C-type yttria, oxygen self-interstitial (O$_\text{i}$), charge -1, spin 1/2, about C1 symmetry, nucleus: Y with 6 O at 2.24 to 2.32 Å, 3.96 Å from the atom with the most spin
functional: DD-PBE0 on HSE06 geometries
remark: this charge is never the stable one
atomic spin population (Voronoi partitioning): 0.001 electrons

diamond-cubic germanium (Fd$\bar{3}$m), single vacancy (V$_\text{Ge}$), at the measured lattice, charge -2, spin 1, about C3v symmetry, nucleus: Ge with 3 Ge at 2.49 to 2.51 Å, with the most spin, mean of 3 alike
functional: DD-PBE0 on HSE06 geometries
remark: the ground state is unsure; probably depends on the cell's size; sensitive to the k-mesh
atomic spin population (Voronoi partitioning): 0.182 electrons